DFT results

BaSrZrNbO6 (R-3), gap: HSE06, wavelength: 589, thickness: 500 | r²SCAN with independent particles and HSE06's gap | difference in optical absorption threshold between polarizations 0.01 eV | α at λ = 589 nm 0.00 per μm | photovoltaic efficiency limit for an absorber thickness of 500 nm 13.0 % | high-frequency dielectric constant ε∞ in the independent-particle approximation 5.07
Cl2DyLaO2 (P4/nmm), gap: HSE06, wavelength: 420, thickness: 500 | r²SCAN+rVV10 with independent particles and HSE06's gap | difference in optical absorption threshold between polarizations 0.25 eV | α at λ = 420 nm 0.00 per μm | photovoltaic efficiency limit for an absorber thickness of 500 nm 0.0 % | high-frequency dielectric constant ε∞ in the independent-particle approximation 3.91 | Abbe number (νd) 46.4
As4Cs4GeSi (I222), gap: HSE06, wavelength: 589, thickness: 500 | r²SCAN with independent particles and HSE06's gap | difference in optical absorption threshold between polarizations 0.06 eV | α at λ = 589 nm 0.90 per μm | photovoltaic efficiency limit for an absorber thickness of 500 nm 14.8 % | high-frequency dielectric constant ε∞ in the independent-particle approximation 6.15
Ba2Cd3O5 (C2/m), gap: HSE06, wavelength: 589, thickness: 500 | r²SCAN with independent particles and HSE06's gap | difference in optical absorption threshold between polarizations 0.26 eV | α at λ = 589 nm 0.00 per μm | photovoltaic efficiency limit for an absorber thickness of 500 nm 8.5 % | high-frequency dielectric constant ε∞ in the independent-particle approximation 4.40